W(s) formation from WO2Cl2(g) and 3 HCOOH(g) with 3 CO2(g), 2 HCl(g) and 2 H2O(g) as by-products | ωB97M(2) with measured sublimation enthalpies (remark: the same calculation in ωB97M-V missed its lab check) | ΔH_298K for the reaction: 0.34 eV
reaction TiBr4(g) + 4 SiH3CH3(g) → TiSi2(s) + 2 SiBr2(g) + 4 H2(g) + 4 CH4(g) | CCSD(T) with measured sublimation enthalpies and rev-vdW-DF2's formation energy of the solid | ΔH_298K for the reaction: 1.32 eV
reaction 2 Ni(dmap)2(g) + 13 AlH(CH3)2(g) → Ni2Al3(s) + 4 Al(dmap)(CH3)2(g) + 6 Al(CH3)3(g) + 13/2 H2(g), dmap: 1-dimethylamino-2-propoxide | CCSD(T) with measured sublimation enthalpies and rev-vdW-DF2's formation energy of the solid | ΔH_298K for the reaction: -16.42 eV
reaction Co(acac)2(g) + 0.6735 SiH(CH3)3(g) → Co(s) + 0.6735 Si(CH3)3(OC(CH3)(CHC(CH3)(O)))(g) + 0.9388 CHCCHCO(g) + 6/7 CO2(g) + 2.02 CH4(g), acac: acetylacetonate | ωB97M(2) with measured sublimation enthalpies (remark: the same calculation in ωB97M-V missed its lab check) | ΔH_298K for the reaction: 1.89 eV
reaction 1/4 [CuCl]4(g) + SiH(CH3)3(g) → Cu(s) + SiCl(CH3)3(g) + 1/2 H2(g) | CCSD(T) with measured sublimation enthalpies | ΔH_298K for the reaction: -0.82 eV
reaction Sc(MeCp)3(g) + SiH4(g) → ScSi(s) + 3 cyclo[C(CH2)CHCHCHCH](g) + 7/2 H2(g) | ωB97M-V with measured sublimation enthalpies and rev-vdW-DF2's formation energy of the solid (remark: this method missed its lab check) | ΔH_298K for the reaction: 5.35 eV
the reaction NiCp2(g) + 43/4 O2(g) → Ni(s) + 10 CO2(g) + 7/2 H2(g) + 3/2 H2O(g) | ωB97M(2) with measured sublimation enthalpies (remark: the same calculation in ωB97M-V missed its lab check) | ΔH_298K for the reaction: -46.39 eV
reaction Ir(EtCp)(chd)(g) → Ir(s) + cyclo[C(CHCH3)CHCHCHCH](g) + C6H6(g) + 3/2 H2(g), chd: 1,3-cyclohexadiene | ωB97M-V with measured sublimation enthalpies (remark: this method missed its lab check) | ΔH_298K for the reaction: 0.76 eV
reaction Rh(acac)3(g) + 69/2 O3(g) → Rh(s) + 15 CO2(g) + 69/2 O2(g) + 21/2 H2O(g), acac: acetylacetonate | ωB97M-V with measured sublimation enthalpies (remark: this method missed its lab check) | ΔH_298K for the reaction: -139.97 eV
reaction Ni(acac)2(g) + 3 SiH2I2(g) → NiSi(s) + 2 SiI3OC(CH3)(CHC(CH3)(O))(g) + 3 H2(g), acac: acetylacetonate | CCSD(T) with measured sublimation enthalpies and rev-vdW-DF2's formation energy of the solid | ΔH_298K for the reaction: -2.44 eV
the reaction Mo(C6H6)2(g) + 3 SiH2Cl2(g) → MoSi2(s) + 2 C6H6(g) + SiCl2(g) + H2(g) + 4 HCl(g) | CCSD(T) with measured sublimation enthalpies and rev-vdW-DF2's formation energy of the solid | ΔH_298K for the reaction: 1.06 eV
deposition of solid Pt by PtF6(g) + 2 NH3(g) → Pt(s) + N2(g) + 6 HF(g) | ωB97M(2) with measured sublimation enthalpies (remark: the same calculation in ωB97M-V missed its lab check) | ΔH_298K for the reaction: -9.75 eV
reaction RuCp2(g) + 5/2 AlH(CH3)2(g) → RuAl(s) + 3/2 Al(CH3)3(g) + 7/2 CH3CCH(g) | ωB97M-V with measured sublimation enthalpies and rev-vdW-DF2's formation energy of the solid (remark: this method missed its lab check) | ΔH_298K for the reaction: 2.06 eV